DFT results

a-SiO2 slab with 4.1 surface OH per nm², reaction OH* + EtOH → OEt* + H2O (EtOH = ethanol), at a gas pressure of 10 Pa, in a 1.45 nm² simulation cell; transition-state theory on r²SCAN+rVV10 (remark: this method missed its lab check on sticking probabilities; a higher saddle may lie on the way; one patch of a glass that a learned potential made; the saddle covers only part of the step; the slab has a lower form); log10(net TOF / s⁻¹) at 150 °C, without competing reactions: -4.1; log10(net TOF / s⁻¹) at 250 °C, without competing reactions: -3.5; log10(net TOF / s⁻¹) at 350 °C, without competing reactions: -3.2; log10(net TOF / s⁻¹) at 450 °C, without competing reactions: -2.9
aqueous [Cu(C7H5O2)(H2O)2], T-shaped, singlet, ligand bound by 1 carboxyl O; ligand, in any protonation state: benzoate; B3LYP-D4/C-PCM with no outer waters; maximum harmonic vibrational wavenumber: 3815 1/cm
Se-substitutional Si in freestanding ML 2H-MoSe2; hybrid DFT (HSE06) (remark: such sites, shapes and spins missed their lab check); total spin moment, charge state -1: 1 Bohr magnetons; Si–Mo bond length to the nearest neighbor (q = -1): 2.45 angstrom; Bader charge of Si for the defect in charge state -1: 0.17 e
gaseous Zr(OH)2⁻, doublet, anion of: dihydroxozirconium; ωB97X-D3(BJ); distance from the zirconium centre to a ligand oxygen atom: 1.985 angstrom; ∠O–Zr–O: 179 deg